First-principles data

| Compound | System | Method | Remark | Shortest N-Hf bond length between adsorbate and surface [Å] | Shortest Hf-F bond length between adsorbate and surface [Å] | Largest change in d(Hf–N) from the free to the adsorbed molecule [Å] | Largest change in d(Hf–C) from the free to the adsorbed molecule [Å] | Largest change in d(C–N) from the free to the adsorbed molecule [Å] |
|---|---|---|---|---|---|---|---|---|
| HfCp(NMe2)3 adsorbed on amorphous HfO2 with 6.7 F per nm² | 0.84 intact molecules per nm² | r2SCAN+rVV10 | one small patch, and a learned potential made the glass; the surface is metastable, as it has a lower form | 2.44 | 2.24 | 0.220 | 0.063 | 0.041 |